Relaxed structures from a DFT study of these cases:
- N on O's site with added H near the interface of amorphous Al2O3 on amorphous In3GaZn2O8
- N on O's site near the interface of amorphous Al2O3 on amorphous In3GaZn2O8

They can include metastable forms and reference structures, such as a clean host or a free molecule. Learned potentials proposed many of the starting structures, and made any amorphous part.

A periodic cell (Al52Ga10HIn30NO157Zn20), relaxed in r2SCAN:
271
Lattice="11 0 0 0 11 0 0 0 26.1985" pbc="T T T"
O 7.535 9.48 0.234
O 0.324 10.067 0.206
In 8.224 3.516 0.394
In 2.534 3.747 0.633
O 5.539 7.165 0.617
Zn 6.921 0.24 0.806
Zn 3.582 0.328 0.76
O 9.204 5.178 1.013
Ga 5.717 5.266 1.033
In 3.471 7.465 1.099
In 9.391 9.119 1.065
O 5.944 3.184 1.15
O 1.321 7.738 1.153
O 3.835 5.226 1.397
In 0.066 6.048 1.403
Zn 0.028 2.42 1.628
O 9.162 2.217 1.689
O 3.261 9.676 1.75
O 3.27 2.029 1.893
Zn 1.32 9.693 1.971
O 1.032 3.969 2.271
O 5.851 0.112 2.425
O 9.481 7.492 2.372
O 0.843 0.766 2.558
O 8.852 10.5 2.587
O 6.507 5.617 2.738
Zn 8.443 5.758 2.716
In 5.3 2.106 2.798
O 3.962 7.249 3.171
Ga 2.315 1.524 3.442
Zn 4.116 5.214 3.393
Ga 10.322 0.065 3.53
Zn 8.845 2.713 3.508
O 0.579 6.525 3.609
In 4.283 9.492 3.576
O 0.249 9.425 3.67
O 7.123 1.993 3.934
O 9.446 4.485 3.979
Ga 10.182 7.738 4.12
O 4.634 3.529 4.196
O 6.156 8.93 4.163
In 7.274 10.7 4.163
O 3.6 0.449 4.27
In 0.623 4.46 4.311
Zn 2.321 7.162 4.265
In 6.391 6.901 4.545
O 10.008 1.495 4.588
O 1.718 2.558 4.854
O 2.631 5.328 4.866
O 8.529 7.125 4.92
O 2.971 8.753 5.193
Zn 1.174 9.444 5.443
In 6.348 2.914 5.641
O 6.796 5.003 5.628
O 8.846 10.149 5.599
O 10.803 8.04 5.934
O 6.358 0.483 5.986
In 3.199 3.737 5.964
In 8.938 5.014 5.992
Zn 4.35 0.484 6.061
O 0.047 4.973 6.306
O 5.385 7.087 6.415
In 9.204 1.049 6.481
Zn 1.219 1.558 6.57
O 4.583 2.396 6.645
O 8.157 2.982 6.737
Zn 0.815 6.566 6.889
In 8.866 8.402 6.902
O 1.096 10.653 6.897
In 3.918 8.235 7.216
Zn 6.439 5.863 7.415
O 10.641 2.094 7.47
O 8.59 6.364 7.579
O 4.31 10.314 7.636
O 2.176 2.907 7.664
N 1.941 7.712 7.895
In 6.439 10.792 8.032
O 7.288 8.874 8.216
Ga 1.003 9.375 8.238
O 4.006 4.829 8.29
O 8.395 0.604 8.37
H 3.069 4.979 8.491
In 4.007 2.547 8.711
In 7.813 2.771 8.848
O 10.21 9.107 8.816
O 5.97 1.757 8.867
O 6.751 4.772 8.989
In 0.393 3.053 9.092
Zn 8.608 5.595 9.354
O 4.558 8.115 9.43
O 9.454 3.882 9.704
Zn 2.292 7.362 9.776
O 1.793 9.696 9.896
In 3.921 10.127 9.901
O 3.212 1.115 9.995
In 9.299 0.047 10.135
In 4.981 5.16 10.213
In 6.633 8.323 10.165
O 6.037 10.416 10.275
O 10.826 1.397 10.382
O 1.868 3.757 10.358
Ga 10.212 8.048 10.388
O 8.554 7.194 10.48
Zn 1.448 0.445 10.675
O 4.662 3.195 10.722
O 0.553 6.882 10.708
Zn 6 1.506 10.893
O 7.988 1.65 10.857
O 3.25 6.279 11.066
O 6.096 6.474 11.319
O 9.867 9.528 11.535
Ga 3.025 2.709 11.551
In 9.287 2.897 11.848
In 1.463 5.288 11.879
O 3.726 9.585 12.05
Zn 7.946 6.324 12.194
O 2.079 1.291 12.32
In 4.49 7.536 12.256
O 10.875 3.982 12.445
O 6.298 8.683 12.549
O 8.013 4.472 12.62
O 5.277 1.29 12.695
O 2.92 4.042 12.84
Zn 5.481 10.411 12.797
O 10.018 1.383 13.315
Ga 9.92 8.974 13.311
O 8.698 7.569 13.516
Ga 0.838 1.438 13.621
O 0.614 8.367 13.741
In 2.438 9.463 13.653
O 0.925 5.646 14.049
O 3.429 7.538 13.987
Ga 5.875 2.08 14.206
O 5.693 3.925 14.247
Al 10.961 4.209 14.175
Al 7.546 4.194 14.298
Zn 3.853 4.504 14.351
O 7.69 2.398 14.5
In 7.112 8.517 14.537
O 1.298 10.942 14.588
O 6.307 10.436 14.667
O 0.929 2.869 14.762
O 9.393 9.921 14.827
Al 0.741 7.084 14.96
O 9.453 4.479 15.076
In 9.144 1.071 15.226
O 7.286 5.696 15.351
O 3.058 9.385 15.722
Al 3.639 7.639 15.837
O 5.229 1.576 15.926
O 4.04 5.768 15.889
O 10.205 7.25 15.873
O 5.616 7.682 15.909
Al 8.96 5.979 15.973
O 1.923 6.9 16.221
Al 6.124 0.064 16.281
O 2.994 3.529 16.294
Al 9.75 8.956 16.314
Al 1.812 10.521 16.275
Al 5.762 5.849 16.37
Al 1.226 2.643 16.525
O 8.066 8.451 16.609
O 10.384 2.053 16.712
Al 2.367 5.199 16.684
O 7.809 0.386 16.787
O 2.058 1.139 16.882
O 0.271 9.723 16.94
Al 4.523 2.871 16.956
O 0.63 4.328 17.036
O 5.719 4.184 17.215
Al 9.764 3.593 17.371
O 5.48 9.848 17.385
Al 6.521 8.279 17.472
O 8.871 5.176 17.552
O 8.022 2.891 17.809
O 3.852 7.753 17.858
O 6.594 6.419 17.952
Al 7.243 4.459 18.11
O 2.574 10.258 18.223
Al 7.893 1.235 18.333
Al 4.073 9.408 18.339
O 2.53 5.314 18.442
O 4.189 2.042 18.456
Al 2.526 1.141 18.712
Al 0.815 9.631 18.675
O 1.412 2.589 18.79
Al 2.69 6.975 18.938
Al 1.081 4.391 19.068
O 6.446 0.625 19.163
O 10.177 3.51 19.172
O 1.306 8.012 19.161
O 6.798 8.568 19.234
O 10.127 9.111 19.274
O 9.301 0.899 19.36
O 0.014 5.774 19.444
Al 10.86 1.869 19.518
O 0.765 0.226 19.551
Al 7.18 6.836 19.679
O 7.465 4.761 19.865
Al 9.404 5.057 19.938
Al 10.634 7.457 19.906
Al 5.051 1.572 19.967
O 8.891 6.83 20.029
O 4.503 9.388 20.135
Al 6.35 10.023 20.279
Al 9.446 10.373 20.26
O 3.32 0.91 20.404
O 3.398 6.808 20.544
O 1.804 4.333 20.893
O 5.899 6.424 20.862
O 5.881 2.865 20.963
O 7.938 10.234 21.068
O 0.405 1.925 21.263
Al 6.104 4.668 21.308
Al 4.792 7.796 21.29
O 5.537 0.395 21.385
Al 0.92 0.213 21.454
O 2.044 9.845 21.543
Al 3.761 10.509 21.477
O 9.801 4.654 21.623
Al 2.907 5.52 21.635
O 0.112 7.452 21.623
O 10.377 10.426 21.736
O 6.13 8.812 21.97
Al 1.335 3.116 22.08
O 4.327 4.599 22.201
Al 6.47 1.709 22.295
Al 1.664 8.174 22.385
Al 0.073 5.772 22.517
O 3.587 8.288 22.581
O 8.133 2.298 22.684
Al 7.521 9.591 22.654
O 7.146 4.867 22.822
O 1.849 6.321 22.8
O 2.726 2.425 22.995
Al 8.781 4.097 22.965
O 0.602 4.059 23.331
O 3.943 10.925 23.292
O 0.974 0.436 23.43
Al 10.414 10.014 23.431
Al 4.102 3.416 23.505
O 8.941 8.911 23.474
O 6.998 0.096 23.57
O 5.546 2.399 23.682
O 9.782 5.893 23.768
Al 2.611 0.871 23.873
O 0.71 8.822 23.858
O 4.957 6.435 24.088
Al 6.506 5.762 24.231
Al 4.098 7.907 24.207
Al 8.491 1.495 24.255
Al 5.374 10.801 24.343
Al 9.204 7.385 24.416
O 9.792 0.327 24.574
O 9.3 3.362 24.596
O 7.509 7.114 24.842
O 5.341 9.098 24.813
Al 0.026 3.858 24.961
O 3.961 3.391 25.289
O 2.777 8.053 25.346
Al 0.493 0.613 25.363
O 2.311 0.617 25.551
O 7.414 1.786 25.65
Al 5.638 2.584 25.59
O 6.545 4.599 25.569
Al 0.984 8.414 25.618
O 5.146 0.76 25.824
O 10.231 7.765 25.794
Al 6.506 8.214 25.823
O 0.428 2.34 25.862
O 0.973 4.963 25.966

A periodic cell (Al52Ga10HIn30NO157Zn20, charge +3, net moment 1 μB), relaxed in r2SCAN:
271
Lattice="11 0 0 0 11 0 0 0 26.1985" pbc="T T T"
O 0.349 10.12 0.206
In 8.294 3.463 0.298
O 7.518 9.398 0.268
In 2.526 3.626 0.604
Zn 3.546 0.259 0.715
O 5.581 7.051 0.659
Zn 6.844 0.14 0.817
Ga 5.702 5.142 1.067
O 9.248 5.102 1.084
In 3.508 7.407 1.134
In 9.398 9.2 1.09
O 5.909 3.1 1.175
O 1.366 7.814 1.22
In 10.968 6.251 1.328
O 3.802 5.15 1.408
Zn 0.011 2.331 1.55
O 9.155 2.193 1.674
O 3.295 9.624 1.743
O 3.312 1.926 1.818
Zn 1.337 9.75 1.987
O 9.415 7.508 2.396
O 5.848 10.943 2.525
O 0.833 0.667 2.595
O 1.281 3.43 2.562
O 8.806 10.499 2.638
Zn 8.423 5.726 2.707
In 5.228 2.006 2.805
O 6.514 5.529 2.789
O 4.042 7.171 3.231
Ga 2.191 1.751 3.362
Zn 3.954 5.08 3.368
Zn 8.823 2.726 3.456
Ga 10.299 0.056 3.559
O 0.548 6.44 3.614
In 4.259 9.593 3.568
O 0.177 9.371 3.703
O 7.1 1.985 3.87
O 9.407 4.487 4.074
Ga 10.181 7.687 4.11
O 3.599 0.591 4.213
O 4.579 3.468 4.221
In 7.226 10.694 4.193
Zn 2.368 7.091 4.33
In 0.545 4.367 4.371
In 6.19 6.802 4.488
O 9.98 1.525 4.576
O 5.919 8.971 4.728
O 2.501 5.234 4.86
O 1.683 2.466 5.035
O 8.448 7.141 4.952
O 3.006 8.744 5.19
Zn 1.196 9.372 5.369
In 6.356 2.93 5.561
O 8.818 10.188 5.567
O 6.724 5.014 5.752
O 6.343 0.629 5.973
Zn 4.311 0.728 5.988
In 3.12 3.721 6.018
In 8.815 5.046 6.044
O 10.855 7.986 5.973
O 4.885 6.725 6.204
In 9.157 1.1 6.439
Zn 1.315 1.372 6.632
O 10.972 4.66 6.57
O 8.184 3.016 6.737
In 8.726 8.444 6.735
O 4.645 2.597 6.766
In 4.623 8.631 6.756
O 1.345 10.47 6.872
Zn 0.148 6.473 7.145
Zn 5.638 5.451 7.399
O 10.717 1.6 7.645
O 9.153 6.521 7.611
O 4.286 10.53 7.568
O 2.177 2.829 7.764
O 6.878 8.789 7.804
In 6.389 10.928 8.002
O 8.3 0.668 8.329
Ga 0.836 9.495 8.293
O 3.987 4.987 8.575
In 0.19 3.313 8.657
N 1.178 7.498 8.713
O 9.98 9.442 8.682
In 4.006 2.626 8.821
In 7.729 2.84 8.829
O 5.938 1.789 8.929
O 6.751 4.847 8.914
O 4.346 8.14 9.006
Zn 3.023 6.696 9.148
Zn 8.524 5.696 9.237
H 2.289 4.535 9.355
O 9.368 3.982 9.566
O 0.447 7.214 9.829
O 1.633 10.034 9.829
In 3.748 10.089 9.829
O 1.469 4.477 9.877
In 6.461 8.283 9.857
In 9.479 0.31 9.99
O 5.926 10.304 10.143
O 3.347 1.171 10.196
Ga 9.945 8.351 10.187
O 8.436 7.342 10.322
O 10.855 1.793 10.39
In 5.17 5.036 10.417
Zn 1.44 0.801 10.63
O 8.028 1.703 10.827
O 4.788 3.13 10.817
Zn 6.121 1.339 10.88
O 3.303 6.235 11.105
O 6.063 6.67 11.183
O 9.877 9.692 11.452
In 9.363 3.006 11.75
In 1.748 5.084 11.941
Ga 3.595 2.182 11.984
O 3.684 9.561 11.969
Zn 7.907 6.471 12.134
O 10.952 4.121 12.336
In 4.447 7.551 12.34
O 7.941 4.568 12.412
O 2.136 1.067 12.451
O 5.165 1.29 12.703
O 6.177 8.664 12.723
O 3.05 3.735 12.841
Zn 5.35 10.363 12.918
Ga 9.932 9.062 13.235
O 10.028 1.487 13.267
O 8.684 7.697 13.376
O 0.606 8.342 13.565
In 2.371 9.546 13.605
Ga 0.821 1.409 13.665
O 1.117 5.6 14.017
O 3.296 7.572 13.987
O 5.689 3.92 14.098
Al 0.004 4.244 14.093
Al 7.549 4.266 14.138
Ga 5.926 2.084 14.25
O 7.718 2.46 14.393
Zn 3.833 4.405 14.439
In 7.153 8.605 14.572
O 6.337 10.592 14.646
O 1.161 10.902 14.646
O 0.945 2.899 14.717
O 9.435 4.595 14.779
Al 0.807 7.097 14.845
O 9.395 9.957 14.78
In 9.129 1.114 15.196
O 7.271 5.742 15.235
O 10.215 7.261 15.71
O 3.07 9.446 15.662
Al 8.978 5.967 15.836
Al 3.622 7.681 15.835
O 5.225 1.629 15.931
O 4.042 5.807 15.851
O 5.622 7.729 15.899
O 1.897 6.939 16.203
Al 6.121 0.113 16.309
O 3.004 3.568 16.258
Al 5.78 5.895 16.326
Al 9.788 8.952 16.254
Al 1.809 10.524 16.307
Al 1.201 2.666 16.498
O 8.091 8.496 16.579
O 10.363 2.105 16.661
Al 2.334 5.24 16.675
O 7.81 0.439 16.774
O 2.043 1.168 16.867
Al 4.525 2.922 16.974
O 0.624 4.337 17.028
O 0.271 9.7 16.953
O 5.747 4.217 17.155
O 8.876 5.141 17.39
O 5.488 9.867 17.376
Al 9.766 3.58 17.464
Al 6.548 8.297 17.466
O 3.841 7.777 17.833
O 8.028 2.893 17.866
O 6.641 6.432 17.918
Al 7.271 4.489 18.073
O 2.574 10.264 18.188
Al 4.084 9.423 18.344
Al 7.907 1.232 18.357
O 4.189 2.068 18.449
O 2.526 5.327 18.429
Al 2.52 1.147 18.707
Al 0.812 9.615 18.693
O 1.4 2.593 18.805
Al 2.711 6.983 18.94
Al 1.106 4.394 19.108
O 6.456 0.602 19.171
O 10.169 3.51 19.244
O 1.324 8.005 19.19
O 6.827 8.567 19.225
O 10.146 9.092 19.311
O 9.319 0.886 19.377
O 0.013 5.752 19.503
O 0.789 0.22 19.57
Al 10.874 1.861 19.568
Al 7.214 6.833 19.674
O 7.508 4.774 19.843
Al 5.057 1.554 19.941
Al 10.661 7.448 19.958
Al 9.421 5.056 20.072
O 8.912 6.829 20.095
O 4.522 9.375 20.136
Al 6.373 9.999 20.3
Al 9.459 10.356 20.281
O 3.357 0.88 20.375
O 3.437 6.787 20.529
O 5.905 2.858 20.925
O 1.833 4.318 20.901
O 5.927 6.407 20.851
O 7.958 10.206 21.101
O 0.419 1.916 21.299
Al 6.11 4.663 21.293
Al 4.811 7.773 21.283
O 5.554 0.378 21.405
Al 0.931 0.195 21.478
Al 3.781 10.493 21.481
Al 2.955 5.499 21.624
O 2.071 9.836 21.57
O 0.161 7.418 21.672
O 9.781 4.665 21.778
O 10.397 10.394 21.754
O 6.154 8.771 21.957
Al 1.387 3.094 22.101
Al 6.422 1.722 22.248
O 4.365 4.567 22.189
Al 1.718 8.154 22.411
Al 0.185 5.756 22.6
O 3.634 8.254 22.597
O 8.118 2.116 22.72
Al 7.571 9.464 22.654
O 7.161 4.76 22.815
O 1.953 6.317 22.814
O 2.791 2.366 22.95
Al 8.714 3.84 22.929
O 3.963 10.868 23.314
O 0.982 0.427 23.44
O 0.745 4.064 23.369
Al 10.456 9.954 23.439
Al 4.129 3.386 23.5
O 9.002 8.813 23.486
O 5.569 2.349 23.684
O 7.03 10.906 23.662
Al 2.636 0.844 23.863
O 0.765 8.806 23.897
O 10.215 5.946 24.069
O 5.019 6.352 24.116
Al 8.31 1.136 24.239
Al 6.562 5.66 24.248
Al 4.113 7.797 24.218
Al 5.371 10.668 24.368
Al 9.309 7.343 24.496
O 9.785 0.243 24.576
O 9.293 3.524 24.584
O 5.356 8.976 24.846
Al 10.978 4.103 24.942
O 7.599 6.999 24.863
Al 0.479 0.677 25.315
O 3.979 3.341 25.28
O 2.808 7.982 25.381
O 2.303 0.675 25.543
Al 5.646 2.525 25.603
O 6.56 4.499 25.594
O 7.418 1.702 25.66
Al 1.047 8.469 25.658
O 5.166 0.664 25.84
O 0.395 2.416 25.814
Al 6.54 8.089 25.834
O 10.264 7.812 25.915
O 0.975 4.942 26.188

A periodic cell (Al52Ga10HIn30NO157Zn20, charge +4), relaxed in r2SCAN:
271
Lattice="11 0 0 0 11 0 0 0 26.1985" pbc="T T T"
O 0.348 10.112 0.207
In 8.287 3.461 0.302
O 7.52 9.4 0.273
In 2.534 3.626 0.616
Zn 3.546 0.255 0.715
O 5.577 7.05 0.661
Zn 6.838 0.138 0.815
Ga 5.703 5.143 1.069
O 9.248 5.093 1.093
In 3.506 7.404 1.139
In 9.399 9.199 1.092
O 5.911 3.099 1.177
O 1.363 7.81 1.223
In 10.966 6.247 1.319
O 3.804 5.151 1.413
Zn 0.02 2.307 1.556
O 9.163 2.201 1.682
O 3.296 9.618 1.742
O 3.317 1.92 1.82
Zn 1.339 9.744 1.988
O 9.422 7.503 2.392
O 5.853 10.941 2.528
O 0.838 0.654 2.606
O 1.283 3.422 2.556
O 8.815 10.503 2.642
Zn 8.427 5.726 2.714
In 5.234 2.004 2.807
O 6.521 5.531 2.788
O 4.055 7.169 3.234
Ga 2.201 1.744 3.366
Zn 3.96 5.075 3.37
Zn 8.83 2.724 3.467
Ga 10.302 0.05 3.578
O 0.555 6.447 3.629
In 4.273 9.595 3.563
O 0.177 9.363 3.717
O 7.107 1.983 3.873
O 9.415 4.487 4.074
Ga 10.187 7.688 4.11
O 3.603 0.588 4.215
O 4.588 3.466 4.224
In 7.232 10.694 4.196
Zn 2.382 7.091 4.336
In 0.555 4.368 4.361
In 6.18 6.8 4.482
O 9.99 1.528 4.585
O 5.932 8.966 4.728
O 2.51 5.233 4.855
O 1.693 2.476 5.031
O 8.483 7.147 4.959
O 3.024 8.747 5.187
Zn 1.226 9.386 5.36
In 6.357 2.933 5.561
O 8.831 10.188 5.57
O 6.731 5.022 5.747
O 6.35 0.628 5.977
Zn 4.315 0.728 5.991
In 3.126 3.729 6.024
In 8.818 5.044 6.044
O 10.894 8.011 6.015
O 4.881 6.721 6.203
In 9.155 1.103 6.446
Zn 1.305 1.399 6.622
O 10.984 4.664 6.559
O 8.183 3.02 6.74
In 8.728 8.446 6.742
O 4.647 2.598 6.77
In 4.636 8.632 6.751
O 1.356 10.497 6.855
Zn 0.153 6.465 7.106
Zn 5.645 5.456 7.399
O 9.169 6.52 7.613
O 4.292 10.527 7.569
O 10.718 1.6 7.653
O 2.175 2.842 7.772
O 6.878 8.783 7.804
In 6.392 10.927 8.004
O 8.301 0.67 8.338
Ga 0.813 9.536 8.265
O 3.989 4.995 8.576
In 0.192 3.297 8.69
N 1.182 7.523 8.744
O 9.971 9.444 8.673
In 4.004 2.618 8.82
In 7.724 2.842 8.833
O 5.936 1.785 8.936
O 6.752 4.848 8.914
O 4.338 8.135 8.998
Zn 3.032 6.685 9.144
Zn 8.529 5.691 9.234
H 2.283 4.532 9.358
O 9.367 3.976 9.575
O 0.447 7.226 9.808
O 1.632 10.025 9.808
In 3.752 10.084 9.821
O 1.455 4.516 9.87
In 6.457 8.277 9.857
In 9.466 0.321 10.009
O 5.929 10.297 10.14
O 3.339 1.16 10.193
Ga 9.921 8.367 10.183
O 8.435 7.336 10.32
O 10.864 1.786 10.4
In 5.173 5.03 10.42
Zn 1.444 0.785 10.637
O 8.023 1.71 10.836
O 4.771 3.127 10.811
Zn 6.118 1.333 10.883
O 3.299 6.236 11.104
O 6.062 6.668 11.182
O 9.88 9.698 11.451
In 9.352 3.013 11.768
Ga 3.592 2.179 11.989
In 1.751 5.081 11.95
O 3.679 9.559 11.96
Zn 7.904 6.473 12.14
O 10.949 4.125 12.339
In 4.443 7.548 12.341
O 7.936 4.573 12.419
O 2.134 1.064 12.452
O 5.164 1.288 12.7
O 6.172 8.661 12.724
O 3.048 3.73 12.845
Zn 5.345 10.36 12.92
Ga 9.934 9.063 13.238
O 10.027 1.486 13.263
O 8.683 7.703 13.372
O 0.606 8.341 13.558
In 2.37 9.549 13.602
Ga 0.818 1.411 13.666
O 1.122 5.599 14.025
O 3.291 7.574 13.987
O 5.688 3.92 14.098
Al 0.002 4.247 14.097
Al 7.546 4.268 14.145
Ga 5.928 2.083 14.247
O 7.72 2.461 14.388
Zn 3.834 4.404 14.44
In 7.153 8.608 14.572
O 6.335 10.594 14.642
O 1.156 10.901 14.642
O 0.941 2.9 14.719
O 9.435 4.594 14.789
Al 0.81 7.101 14.845
O 9.393 9.96 14.779
In 9.128 1.115 15.194
O 7.271 5.745 15.24
O 10.217 7.264 15.709
O 3.072 9.45 15.658
O 4.04 5.811 15.849
Al 8.978 5.973 15.84
Al 3.623 7.687 15.833
O 5.225 1.631 15.927
O 5.622 7.732 15.899
O 1.897 6.945 16.207
Al 6.119 0.116 16.305
O 3.002 3.571 16.257
Al 5.778 5.899 16.325
Al 9.787 8.956 16.253
Al 1.808 10.527 16.3
Al 1.201 2.665 16.499
O 8.092 8.495 16.579
O 10.363 2.105 16.662
Al 2.34 5.245 16.671
O 7.808 0.442 16.772
O 2.048 1.169 16.861
O 0.272 9.702 16.949
Al 4.526 2.925 16.968
O 0.624 4.338 17.041
O 5.747 4.221 17.153
O 8.882 5.149 17.399
O 5.49 9.871 17.377
Al 9.761 3.581 17.456
Al 6.549 8.302 17.465
O 3.841 7.784 17.83
O 8.028 2.899 17.863
O 6.64 6.434 17.921
Al 7.27 4.495 18.07
O 2.573 10.266 18.19
Al 4.085 9.429 18.343
Al 7.906 1.236 18.352
O 4.191 2.073 18.444
O 2.525 5.33 18.427
Al 2.527 1.15 18.698
Al 0.812 9.621 18.686
O 1.398 2.584 18.798
Al 2.709 6.988 18.928
Al 1.109 4.382 19.089
O 6.456 0.609 19.171
O 10.172 3.514 19.239
O 1.315 8.004 19.185
O 6.827 8.569 19.227
O 10.139 9.095 19.299
O 9.315 0.89 19.376
O 0.025 5.748 19.534
O 0.782 0.214 19.573
Al 10.872 1.858 19.564
Al 7.208 6.835 19.671
O 7.508 4.778 19.843
Al 5.06 1.565 19.935
Al 10.653 7.456 19.929
Al 9.412 5.041 20.072
O 8.918 6.824 20.083
O 4.521 9.381 20.138
Al 6.373 10.007 20.295
Al 9.456 10.359 20.276
O 3.355 0.892 20.37
O 3.438 6.791 20.517
O 5.902 2.867 20.927
O 1.833 4.301 20.887
O 5.927 6.412 20.855
O 7.957 10.204 21.1
O 0.413 1.912 21.299
Al 6.11 4.668 21.297
Al 4.808 7.778 21.284
O 5.553 0.387 21.402
Al 0.93 0.191 21.473
Al 3.789 10.514 21.471
Al 2.954 5.489 21.588
O 2.082 9.838 21.569
O 0.151 7.42 21.66
O 10.402 10.375 21.747
O 9.772 4.654 21.777
O 6.143 8.777 21.965
Al 1.387 3.085 22.099
Al 6.418 1.729 22.25
O 4.354 4.571 22.19
Al 1.727 8.178 22.415
Al 0.148 5.728 22.602
O 3.623 8.223 22.609
O 8.114 2.116 22.725
Al 7.565 9.467 22.654
O 7.158 4.762 22.82
O 1.908 6.316 22.751
Al 8.707 3.838 22.94
O 2.788 2.364 22.954
O 3.963 10.861 23.308
O 0.98 0.419 23.436
O 0.741 4.062 23.369
Al 10.45 9.956 23.437
Al 4.125 3.388 23.505
O 8.998 8.813 23.48
O 5.565 2.354 23.686
O 7.027 10.905 23.665
Al 2.635 0.837 23.862
O 0.76 8.8 23.89
O 10.184 5.953 24.051
O 5.009 6.337 24.127
Al 8.307 1.133 24.242
Al 4.119 7.793 24.23
Al 6.56 5.661 24.255
Al 5.369 10.665 24.368
Al 9.295 7.349 24.497
O 9.783 0.239 24.575
O 9.297 3.514 24.59
O 7.588 7.006 24.868
O 5.351 8.975 24.855
Al 10.989 4.054 24.954
Al 0.48 0.661 25.314
O 3.976 3.341 25.284
O 2.798 7.962 25.377
O 2.302 0.658 25.54
Al 5.642 2.522 25.605
O 6.563 4.5 25.598
O 7.417 1.699 25.665
Al 1.043 8.462 25.657
O 5.163 0.663 25.838
O 0.395 2.396 25.817
Al 6.538 8.094 25.844
O 10.263 7.807 25.912
O 0.972 4.928 26.184
